Sn6Al2Zn8SrBa3 (Fmm2, No. 42) by PBEsol (remark: doubtful) -> density of electronic states g(E) within roughly 0.4 eV on either side of the Fermi level 0.262 states/eV per atom
Y2SiS (I41/amd, No. 141) by LDA -> density of electronic states g(E) within roughly 0.2 eV on either side of the Fermi level 0.235 states/eV per atom
MoTa2N3 (P-6m2, No. 187) by r2SCAN+rVV10+SOC -> density of electronic states g(E) within roughly 0.4 eV on either side of the Fermi level 0.330 states/eV per atom
MgCaS2(001) surface (Cmcm, No. 63), 8.2 Å thick layer by HSE06 -> electron affinity 1.7 eV